| formula | symmetry | system | theory | calculated band gap Eg [eV] |
|---|---|---|---|---|
| La2Ni3PtGe4 | P-4m2 | - | LDA | 0.00 |
| orthorhombic barium zinc oxide(100) | Pnma, no. 62 | 11.9 Å film | HISS+SOC | 2.75 |